Simulation summary

monolayer SnSe2 on a polar monolayer of CuBiP2Se6, √3×√3 on 1×1 cells, rotated by 30°, the polar layer strained to fit, the polar layer's dipole towards SnSe2, which lies on its side with the Cu; optB86b-vdW (remark: not checked against measurements); SnSe2 CB edge vs. vacuum below the polar layer: -5.440 eV